Simulation summary

r²SCAN run on TmBi2O4I (P4/mmm), 600 K finished: lattice heat conductivity = 2.5 W m-1 K-1, κL (isotopically pure) = 2.5 W m-1 K-1, polycrystalline lattice thermal conductivity (100 nm grain size) = 2.2 W m-1 K-1, lattice heat diffusivity = 1.2 mm²/s, constant-volume heat capacity = 2.19 MJ/(m³ K), Cv-weighted anharmonic phonon linewidth as % of frequency = 7.9
r²SCAN run on Ba3MgSb2O9 (P-3m1), at 300 K finished: phononic part of the thermal conductivity for heat flow along the crystallographic a axis = 5.8 W m-1 K-1, lattice contribution to the b-axis thermal conductivity = 5.8 W m-1 K-1, c-axis phonon thermal conductivity kph = 5.1 W m-1 K-1